Simulation summary

Within GW (G₀W₀@PBEsol), CaZn2P2 in P-3m1, #164 (under biaxial strain of +1.5% in the (11-20) plane) is found to have a calculated minimum direct band gap of 1.689 eV.
Ti3CoPd2Ge3 in Amm2, #38 (uniaxial [001] strain of +2%) was studied in r2SCAN, where its volume equals 15 A^3/atom.